Calculated properties

(011) orthorhombic FrNdCdPo3 surface (Cmcm)
functional: r2SCAN+rVV10
surface energy per unit area: 0.38 J/m²